Simulation summary

r2SCAN on r2SCAN+rVV10 geometries gives a (110)-cut slab of B1-MgO (Fm-3m) with 10 cationic layers and vacuum on both sides (2×2 cell, with 2 × (O replaced by 2 F) on each face per 50 Å² cell) (remark: not checked against measurements) an E_surf (mean of both faces, relative to the crystal and free HF and H2O at 0 K) of 0.1 J/m2, an energy relative to the bulk rock salt (Fm-3m) phase and free HF and H2O at 0 K of 9.8 meV per cation, a reaction energy relative to the bare film per O replaced by 2 F, consuming HF and releasing H₂O (negative if favorable) of -3.799 eV and a magnitude of the vacuum-level step across the film of 0.00 eV.

LDA on r2SCAN+rVV10 geometries predicts that a slab model of the antipolar orthorhombic Pbca ZrO₂ (100) surface (free-standing, 6 cation layers) (Miller indices referred to a 10.1 × 5.3 × 5.1 Å cell, NH substituted for O, 1 per 27 Å² surface cell on each side) (remark: not checked against measurements) has an E_surf (mean of both faces, relative to the crystal and free NH3 and H2O at 0 K) of 2.8 J/m2, a formation energy relative to bulk monoclinic P21/c and gas-phase NH₃ and H₂O at 0 K of 813.7 meV per cation, a parent-crystal ΔE vs. bulk monoclinic (P21/c) of 26.4 meV per cation and an energy of reaction of the bare film with NH₃ to release H₂O, per O replaced by NH (exothermic if negative) of 1.468 eV.

RPBE on rescaled PBEsol geometries predicts that the (2 1 1̄) face of MoSi₂ (C11b structure, unreconstructed, vicinal to (110), third lowest-energy edge termination in PBEsol at midway chemical potentials, whose least coordinated atom is Mo with 5 neighbours, with 1 fewer Si atom per period than the crystal and its terraces would have) (remark: not checked against measurements) has an E_surf (chemical potentials midway between the pure elements' limits) of 2.6 J/m2.

RPBE//rev-vdW-DF2 gives a RhSi(201) slab (Pnma) (outer planes as cut: RhSi/Rh/Si/Si at depths of 0.0/0.3/0.6/1.0 Å, axes: 5.6 × 3.1 × 6.4 Å) (remark: not checked against measurements) an E_surf of 2.0 J/m2.

one-shot HSE06 on r2SCAN+rVV10 orbitals and geometries predicts that a freestanding corundum-type Al₂O₃ (α phase, R3̄c) nanosheet with (011̄2) faces and a thickness of 8 cation layers (pristine surface, indexed using lattice parameters 4.8, 4.8 and 13.0 Å) (remark: not checked against measurements) has an E_surf (mean of both faces) of 1.8 J/m2 and an energy relative to the bulk α (corundum, R-3c) phase of 341.7 meV per cation.

LDA on r2SCAN+rVV10 geometries predicts that an M-phase (P21/c) Hf₀.₅Zr₀.₅O₂ (1̄01) film with 8 layers of metal ions and vacuum on both sides (alternating Hf and Zr planes, 2×1 supercell, clean surfaces) (remark: not checked against measurements) has an E_surf (mean of both faces) of 1.6 J/m2, an energy with respect to the bulk monoclinic (P21/c) phase of 431.5 meV per cation and a magnitude of the vacuum-level step across the film of 0.00 eV.

PBEsol on r2SCAN+rVV10 geometries gives a (110)-cut slab of B1-ZnO (Fm-3m) with 7 cationic layers and vacuum on both sides (nothing adsorbed on either face) (remark: not checked against measurements; it may have no barrier to the lower form; only metastable) an E_surf (mean of both faces) of 1.6 J/m2, a relative energy (bulk P63mc wurtzite taken as zero) of 597.1 meV per cation and a magnitude of the vacuum-level step across the film of 0.00 eV.

PBEsol on r2SCAN+rVV10 geometries gives a substrate-free ultrathin film of anatase-type TiO₂ (parent space group I41/amd, (101) orientation, 4 cation layers) (bare slab subjected to a biaxial strain of +2%) (remark: not checked against measurements) an E_surf (mean of both faces, relative to the equally strained crystal) of 0.6 J/m2 and a magnitude of the vacuum-level step across the film of 0.00 eV.